{"formula": "La2Rh4NiPdB2", "sg": "I4/mmm", "case": "+1.5% uniaxial strain parallel to [001]", "xc": "DFT-r2SCAN", "softest optical mode frequency at q = 0 (negative if unstable) [1/cm]": 44.36}
{"formula": "Nb4Ru", "sg": "I4/m", "xc": "DFT-PBEsol", "softest optical mode frequency at q = 0 (negative if unstable) [1/cm]": 142.5}
{"formula": "Hf2Ta2CN3", "sg": "Cmmm", "xc": "DFT-PBEsol", "softest optical mode frequency at q = 0 (negative if unstable) [1/cm]": 75.31}
{"formula": "nickel trialuminide (NiAl3)", "sg": "C2/m", "xc": "vdW-DF2", "remark": "doubtful: it relaxed to a cell whose proportions differ from the given one's by over 8%", "softest optical mode frequency at q = 0 (negative if unstable) [1/cm]": 108.3}
{"formula": "Ti3Pt2Si", "sg": "P4/mmm", "xc": "DFT-PBEsol", "softest optical mode frequency at q = 0 (negative if unstable) [1/cm]": 67.89}
{"formula": "Ti5Co", "sg": "Cmmm", "xc": "DFT-PBEsol", "softest optical mode frequency at q = 0 (negative if unstable) [1/cm]": 89.54}
{"formula": "titanium disulfide (TiS2)", "sg": "Pa-3", "xc": "MACE-MPA-0 (machine-learned potential)", "softest optical mode frequency at q = 0 (negative if unstable) [1/cm]": -99.60}
{"formula": "CaSnSeO6", "sg": "P312", "xc": "HISS+SOC", "softest optical mode frequency at q = 0 (negative if unstable) [1/cm]": 144.3}
{"formula": "Ba2TlTaO6", "sg": "Fm-3m", "xc": "DFT-r2SCAN", "softest optical mode frequency at q = 0 (negative if unstable) [1/cm]": -86.38, "relative permittivity εr (electronic contribution, averaged over directions)": 4.831, "long-wavelength index of refraction (isotropic average)": 2.198, "Δn (ne − no)": 0.000}
{"formula": "Li3NbSe3Te", "sg": "R3m", "xc": "DFT-r2SCAN", "softest optical mode frequency at q = 0 (negative if unstable) [1/cm]": 46.49, "relative permittivity εr (electronic contribution, averaged over directions)": 3.567, "long-wavelength index of refraction (isotropic average)": 1.889, "Δn (ne − no)": 0.068}
{"formula": "HPbSeCl", "sg": "C2/m", "case": "ε_biax = +1.5% in the (001) plane", "xc": "r2SCAN+rVV10", "softest optical mode frequency at q = 0 (negative if unstable) [1/cm]": 30.55}
{"formula": "Nb4B2SnSe", "sg": "P-6m2", "case": "lattice fixed to that of Nb4B2SnS", "xc": "DFT-HSE06", "softest optical mode frequency at q = 0 (negative if unstable) [1/cm]": 100.5}
{"formula": "HfSn2S6", "sg": "R-3", "case": "at 2 GPa", "xc": "PET-OMAD-S+D3(BJ) (machine-learned potential)", "softest optical mode frequency at q = 0 (negative if unstable) [1/cm]": 55.53}
{"formula": "InGaSe2Te", "sg": "Cm", "case": "ε_biax = -2.25% in the (001) plane", "xc": "r2SCAN+D3(BJ)", "softest optical mode frequency at q = 0 (negative if unstable) [1/cm]": 14.23}
{"formula": "LaCrSi2", "sg": "Cmcm", "xc": "DFT-PBEsol", "remark": "not the ground state", "softest optical mode frequency at q = 0 (negative if unstable) [1/cm]": 88.76}
{"formula": "MgTlO6Br", "sg": "P312", "xc": "DFT-PBEsol", "softest optical mode frequency at q = 0 (negative if unstable) [1/cm]": 71.86}
{"formula": "MgHf3As4", "sg": "Pm-3m", "xc": "DFT-HSE06", "softest optical mode frequency at q = 0 (negative if unstable) [1/cm]": 43.55}
{"formula": "Ba2CaNbO6", "sg": "C2/m", "case": "-3% uniaxial strain parallel to [100]", "xc": "PET-MAD-S 1.6 (machine-learned potential)", "softest optical mode frequency at q = 0 (negative if unstable) [1/cm]": -25.28}
{"formula": "SrMn2Bi2", "sg": "P-3m1", "case": "lattice fixed to that of CaMn2Bi2", "xc": "DFT-PBEsol", "softest optical mode frequency at q = 0 (negative if unstable) [1/cm]": -28.59}
{"formula": "In5AlP6", "sg": "P3m1", "xc": "PET-OMAD-S (machine-learned potential)", "softest optical mode frequency at q = 0 (negative if unstable) [1/cm]": 34.05, "average lattice thermal conductivity at room temperature [W m⁻¹ K⁻¹]": 29.00, "basal-plane (⊥ c) lattice thermal conductivity at room temperature [W m⁻¹ K⁻¹]": 31.59, "lattice thermal conductivity parallel to c (300 K) [W m⁻¹ K⁻¹]": 23.84, "Tr(κL)/3 at room temperature with zero isotopic mass variance [W m⁻¹ K⁻¹]": 29.13}
{"formula": "ordered YSc0.5In0.5N2", "sg": "P4/mmm", "case": "+3% biaxial strain parallel to (001), zero out-of-plane strain", "xc": "DFT-PBEsol", "softest optical mode frequency at q = 0 (negative if unstable) [1/cm]": -230.3}
{"formula": "BaPtZn2Si", "sg": "I4mm", "xc": "DFT-HSE06", "softest optical mode frequency at q = 0 (negative if unstable) [1/cm]": 84.24}
{"formula": "TiAuIn2", "sg": "P4/mmm", "case": "-2.4% uniaxial strain parallel to [001]", "xc": "PET-OMat-S (machine-learned potential)", "softest optical mode frequency at q = 0 (negative if unstable) [1/cm]": 51.51}
{"formula": "GeBi2Te4", "sg": "R-3m", "case": "-0.75% uniaxial strain parallel to [1-100]", "xc": "r2SCAN+rVV10", "softest optical mode frequency at q = 0 (negative if unstable) [1/cm]": 29.71}
{"formula": "Ag2In", "sg": "Cmcm", "case": "+1.5% biaxial strain parallel to (001), zero out-of-plane strain", "xc": "DFT-HSE06", "softest optical mode frequency at q = 0 (negative if unstable) [1/cm]": 57.39}
{"formula": "Fe3Co4Ge", "sg": "P4/mmm", "case": "at 4 GPa", "xc": "DFT-PBEsol", "softest optical mode frequency at q = 0 (negative if unstable) [1/cm]": 131.2}
{"formula": "CsPbInCl6", "sg": "P312", "case": "-2.4% uniaxial strain parallel to [11-20]", "xc": "MACE-MPA-0 (machine-learned potential)", "softest optical mode frequency at q = 0 (negative if unstable) [1/cm]": 26.28}
{"formula": "ordered Ta0.25Nb0.75Mo", "sg": "Pmm2", "xc": "PET-OMAD-S (machine-learned potential)", "softest optical mode frequency at q = 0 (negative if unstable) [1/cm]": 106.1}
{"formula": "Cu3Ir4Si2", "sg": "P-3m1", "xc": "DFT-r2SCAN", "softest optical mode frequency at q = 0 (negative if unstable) [1/cm]": 93.78}
{"formula": "TiAgB", "sg": "Cmcm", "case": "+2.4% biaxial strain parallel to (100), zero out-of-plane strain", "xc": "DFT-PBEsol", "softest optical mode frequency at q = 0 (negative if unstable) [1/cm]": 134.5}
{"formula": "ordered GeS0.2Se0.6Te0.2", "sg": "R3m", "xc": "PET-OMAD-S (machine-learned potential)", "softest optical mode frequency at q = 0 (negative if unstable) [1/cm]": 41.71}
{"formula": "CdGeAsSb", "sg": "Cc", "case": "ε_biax = +2% in the (100) plane", "xc": "DFT-PBEsol", "softest optical mode frequency at q = 0 (negative if unstable) [1/cm]": 38.47}